First-principles data

formula, space group, system, theory, remark, result
4H-SiC, -, "fluorine dopant on a carbon site, 4H polytype, off-center F on the hexagonal C site, charge state -1, free-carrier scattering neglected, directionally averaged", HSE06 (partly with r2SCAN force constants) + T-matrix and Boltzmann transport, "the same calculation in r2SCAN missed its lab check on dopants that give free carriers; the defect's scattering is probably a little low; rough, as it's largely extrapolated to long waves; from a small supercell, whose images affect the defect strongly", 300 K lattice thermal conductivity at a defect density of 1E21 cm-3 67.6 W/(m K)
bixbyite In2O3, No. 206, "carbon dopant on an oxygen site, charge state +4, off-site C (interstitial–vacancy-like), free-carrier scattering neglected, defect concentration 1×10²⁰ cm⁻³", HSE06 (partly with r2SCAN force constants) + T-matrix and Boltzmann transport, "the same calculation in r2SCAN missed its lab check on dopants that give free carriers; the change in the bonds probably reaches beyond the atoms calculated; rough, as an atom is too loosely held to be harmonic", lattice thermal conductivity at 300 K with defect scattering from the mass difference only 12.8 W/(m K)
AlN, -, "interstitial chlorine, net charge +1 per defect, number density 1 x 10^20/cm^3, scattering by free charge carriers excluded", PBEsol (partly with r2SCAN force constants) + T-matrix and Boltzmann transport, the same calculation in r2SCAN missed its lab check on dopants that give free carriers; the defect's scattering is probably a little low, "κL (⊥ c, 300 K) 129 W/(m K); κph(300 K) along c 120 W/(m K)"
GaN, -, "zirconium dopant on a gallium site, net charge +1 per defect, number density 1 x 10^20/cm^3, scattering by free charge carriers excluded", HSE06 (partly with r2SCAN force constants) + T-matrix and Boltzmann transport, "the same calculation in r2SCAN missed its lab check on dopants that give free carriers; the defect's scattering is probably a little low; from a small supercell, whose images affect the defect strongly", "κL (⊥ c, 300 K) 160 W/(m K); κph(300 K) along c 142 W/(m K)"
ZnInGaO4, No. 160, "cobalt dopant on an indium site, charge-neutral defect, ordered configuration, averaged over crystal directions", r2SCAN + T-matrix and Boltzmann transport, "this method missed its lab check; the real, disordered material conducts heat much less well", "lattice thermal conductivity κL (300 K, 1e17 defects/cm³) 24.8 W/(m K); lattice component of the thermal conductivity at 300 K with 1 × 10¹⁸ defects per cm³ 24.7 W/(m K); phonon thermal conductivity at 300 K and a defect density of 1 × 10¹⁹ cm⁻³ 24.6 W/(m K); phononic thermal conductivity at 300 K with 1 × 10²⁰ defects per cubic centimeter 23.0 W/(m K); 300 K lattice thermal conductivity at a defect density of 1E21 cm-3 16.6 W/(m K)"
MgO, -, "interstitial hydrogen, net charge -1 per defect, number density 1 x 10^20/cm^3, scattering by free charge carriers excluded", r2SCAN + T-matrix and Boltzmann transport, this method missed its lab check on dopants that give free carriers; the defect's scattering is probably a little low, lattice thermal conductivity at 300 K with defect scattering from force-constant changes only (defect mass neglected) 40.5 W/(m K)
alpha-Al2O3, -, "molybdenum dopant on an aluminum site, charge state +3, free-carrier scattering neglected, defect concentration 1 × 10²⁰ cm⁻³, directionally averaged", HSE06 (partly with r2SCAN force constants) + T-matrix and Boltzmann transport, the same calculation in r2SCAN missed its lab check on dopants that give free carriers; the defect's scattering is probably a little low; may not be converged in the phonon mesh, phonon thermal conductivity at 300 K with mean free paths limited to 20 nm by boundary scattering 9.73 W/(m K); phonon thermal conductivity at 300 K with mean free paths limited to 100 nm by boundary scattering 14.4 W/(m K); phonon thermal conductivity at 300 K with mean free paths limited to 1000 nm by boundary scattering 20.5 W/(m K)
InP, -, "antimony dopant on a phosphorus site, zero net charge", PBEsol (partly with r2SCAN force constants) + T-matrix and Boltzmann transport, the same calculation in r2SCAN missed its lab check, "lattice thermal conductivity κL (300 K, 1e17 defects/cm³) 50.8 W/(m K); lattice component of the thermal conductivity at 300 K with 1 × 10¹⁸ defects per cm³ 48.6 W/(m K); phonon thermal conductivity at 300 K and a defect density of 1 × 10¹⁹ cm⁻³ 38.7 W/(m K); phononic thermal conductivity at 300 K with 1 × 10²⁰ defects per cubic centimeter 23.4 W/(m K); 300 K lattice thermal conductivity at a defect density of 1E21 cm-3 11.6 W/(m K)"
cubic diamond (C), -, "gold at a substitutional site, 1 × 10^20 defects per cm^3, each with charge -1 and 2 unpaired electrons, no phonon scattering by free carriers", r2SCAN + T-matrix and Boltzmann transport, "this method missed its lab check on dopants that give free carriers; leaves out scattering by the defect's spin or reorientation; rough, as its spin state depends on the k-points", phonon thermal conductivity at 300 K with mean free paths limited to 20 nm by boundary scattering 58.2 W/(m K); phonon thermal conductivity at 300 K with mean free paths limited to 100 nm by boundary scattering 140 W/(m K); phonon thermal conductivity at 300 K with mean free paths limited to 1000 nm by boundary scattering 221 W/(m K)
Ge, -, "lithium at a substitutional site, charge state -3, off-site Li (interstitial–vacancy-like), free-carrier scattering neglected, defect concentration 1×10²⁰ cm⁻³", PBEsol (partly with r2SCAN force constants) + T-matrix and Boltzmann transport, "the same calculation in r2SCAN missed its lab check on dopants that give free carriers; rough, as its electronic state depends on the k-points; the host's gap nearly or wholly closes in this functional; rough, as a distortion around the defect is nearly unstable; the force constants are rough; sensitive to a small gap between the defect's levels", "lattice thermal conductivity at 300 K with defect scattering from the mass difference only 43.4 W/(m K); κL (300 K, defect IFC perturbation only) 17.8 W/(m K)"
beta-Si3N4, -, "interstitial hydrogen, charge state +1, free-carrier scattering neglected, defect concentration 1 × 10²⁰ cm⁻³, directionally averaged", HSE06 (partly with r2SCAN force constants) + T-matrix and Boltzmann transport, the same calculation in r2SCAN missed its lab check on dopants that give free carriers; the defect's scattering is probably a little low; this method makes the pure crystal's conductivity far too high, lattice thermal conductivity at 300 K with defect scattering from force-constant changes only (defect mass neglected) 176 W/(m K)
c-BN, -, "interstitial nickel, 1 × 10^20 defects per cm^3, each with charge +2 and 2 unpaired electrons, no phonon scattering by free carriers", HSE06 (partly with r2SCAN force constants) + T-matrix and Boltzmann transport, the same calculation in r2SCAN missed its lab check on dopants that give free carriers; the defect's scattering is probably a little low; leaves out scattering by the defect's spin or reorientation, lattice thermal conductivity at 300 K with defect scattering from force-constant changes only (defect mass neglected) 332 W/(m K)